Formula	Space group	System	Theory	Remark	Result
In₂SbBi(112̄0) surface	R3m	thickness t = 9.5 Å	HSE06	-	calculated smallest direct gap 0.825 eV
Rb₂Cs₃Br₂I₃	I4/mmm	Br_I× center (next to 2 Cs and 4 Rb), pure-element reservoirs, 30-atom supercell	PBEsol	-	defect formation energy -0.36 eV
AgLiF₂	Pmn2₁	-	WC	-	volume 13.0 Å³ per atom
Ga₂InAl₃P₃As₃	Cm	-	PBEsol+D3(BJ)	-	mean electron mass 0.11 electron masses
HfTe₂	P3̄m1	-	LDA+SOC	-	density of states within about 0.2 eV of the Fermi level 0.320 states/eV per atom; mean Fermi velocity 5.114 10⁵ m/s
Ge₅SSe₂Te₂(010) surface	Cm	thickness t = 4.0 Å	LDA	-	calculated smallest direct gap 1.364 eV
Sb₂SSeI₂	Pmn2₁	Sᵢ× center, 24-atom simulation cell	HSE06@PBE	-	calculated widest gap near the Fermi level 1.617 eV; calculated gap between filled and empty levels 1.617 eV
B2 TiRu	Pm-3m	(110) surface, 6.5 Å film	LDA	-	density of states within about 0.2 eV of the Fermi level 0.772 states/eV per atom
rutile HfO₂	-	V_Hf× center, 24-atom simulation cell	PBEsol	doubtful	net spin moment of the cell 3.967 μB; largest spin moment on one atom 0.605 μB
Hf₂SiAs₃	P4̄m2	-	vdW-DF-cx	-	density of states within about 0.4 eV of the Fermi level 0.295 states/eV per atom
Cs2Mg2Br3I3	P-6m2	-	PW91	-	calculated widest gap near the Fermi level 3.630 eV; calculated gap between filled and empty levels 3.630 eV
Al₃Rh₂Ir(001) surface	C2/m	thickness t = 6.3 Å	PBE	-	density of states within about 0.2 eV of the Fermi level 0.492 states/eV per atom
Al₂Ti₄CN	P3̄m1	-	PBE	-	energy of formation -0.96 eV per atom
Ga₂AlSbAs₂	P3m1	-	PET-OMAD-S (machine-learned potential)	-	volume 24.7 Å³ per atom
ZrHfSe₂Te₂	P2/m	Sb_Te center, Sb doping level: 25%	LDA+SOC	-	density of states within about 0.4 eV of the Fermi level 0.346 states/eV per atom
GaAu(001) surface	Pnma	thickness t = 6.3 Å	PBEsol+D3	doubtful	density of states within about 0.2 eV of the Fermi level 0.395 states/eV per atom
SnPtCdLi(110) surface	F4̄3m	thickness t = 4.6 Å	PET-OMAD-S (machine-learned potential)	-	surface energy 0.76 J/m²
VTaO₅(010) surface	P2₁/m	thickness t = 9.3 Å	vdW-DF-cx	-	calculated band gap 1.05 eV
In₄NAs₃(112̄0) surface	R3m	thickness t = 10.2 Å	r2SCAN	-	ionization potential 5.11 eV
SnSi₄C₃Ge₂	Cm	-	WC	-	density of states within about 0.4 eV of the Fermi level 0.124 states/eV per atom
NbWSe4	Cm	-	PBE+D3(BJ)	-	density of states within about 0.2 eV of the Fermi level 0.494 states/eV per atom
AlAg₂Sc(110) surface	Fm3̄m	thickness t = 9.2 Å	PET-OMat-S (machine-learned potential)	-	surface energy 1.11 J/m²
TiMoS2Te2	P3m1	-	r2SCAN	-	density of states within about 0.4 eV of the Fermi level 0.356 states/eV per atom
MgCdZnO3	P3m1	Bi substituting for Mg, under -1% of biaxial strain in the (0001) plane, 1 in 4	PBE+D3	doubtful: it includes the strain energy of another functional's geometry	substitution energy 5.99 eV